Calculated properties

amorphous HfO2 with 6.7 OH per 100 Å² of surface, reaction O-H* + HfCp(OMe)3 → O-Hf(C5H5)(OMe)2* + MeOH (HfCp(OMe)3 = (cyclopentadienyl)trimethoxohafnium) at a full inhibitor layer of acetic acid (bound by AcOH + OH* → C2H3O2* + H2O; 6.7 per nm²), less one molecule per cell,, 1.19 nm² supercell, gas pressure 10 Pa
functional: transition-state theory on HSE06-D3(BJ)//r2SCAN+rVV10
remark: not checked against measurements; a spectator ligand has slipped on or left its metal; an unconfirmed saddle; one patch of a glass that a learned potential made; other bonds change too; with estimated vibrations
Arrhenius activation energy E_a with the adsorbed state as initial state, T = 250 °C: 0.83 eV
log10 of the surface reaction rate constant relative to the adsorbed state, k in s⁻¹, T = 250 °C: -0.9
decadic logarithm of the reverse reaction rate constant, k in s⁻¹, at 250 °C: 9.0
base-10 logarithm of the reactive sticking coefficient, 250 °C: -12.3